When Ta at the Al position in w-aluminium nitride (charge +1, spin 1/2, about Cs symmetry, nucleus: Ta with 5 N at 1.96 to 2.78 Å, part of the defect and with the most spin) is calculated with DFT-HSE06 (remark: transition-metal guests' couplings missed their lab check; much of the isotropic part may be the PAW potential's error; the PAW potential made test molecules' isotropic parts too large; the orbital term is left out, and may be large; the isotropic part lacks core polarization; in a test radical the isotropic part was over 25% off the all-electron value), the Fermi contact term of the ¹⁸¹Ta hyperfine coupling is -334 MHz.

When a N–Ta defect pair (N$_{\mathrm{O}}$–Ta$_{\mathrm{Hf}}$) in ordered Hf$_{0.5}$Zr$_{0.5}$O$_{2}$ (space group Pc) (polar orthorhombic phase, Hf and Zr in alternate (001) planes, charge +1, spin 1/2, on the O site with 2 Hf and 1 Zr at a mean 2.11 Å, about C1 symmetry, nucleus: Ta with 1 N at 2.00 Å and 6 O at 2.01 to 2.17 Å, part of the defect, 2.0 Å from the atom with the most spin) is calculated with DFT-HSE06 (remark: transition-metal guests' couplings missed their lab check; this charge is never the stable one; the PAW potential made test molecules' isotropic parts too large; the isotropic part lacks core polarization; in a test radical the isotropic part was over 25% off the all-electron value), the Fermi contact term of the ¹⁸¹Ta hyperfine coupling is -83.1 MHz.

When Ga on Zr's site next to Ta on Zr's site in monoclinic ZrO2 (space group P21/c) (charge -1, spin 1/2, about C1 symmetry, nucleus: Ta with 7 O at 2.02 to 2.22 Å, part of the defect and with the most spin) is calculated with DD-PBE0 on HSE06 geometries (remark: transition-metal guests' couplings missed their lab check; much of the isotropic part may be the PAW potential's error; the PAW potential made test molecules' isotropic parts too large; the orbital term is left out, and may be large; the isotropic part lacks core polarization), the Fermi contact term of the ¹⁸¹Ta hyperfine coupling is -466 MHz.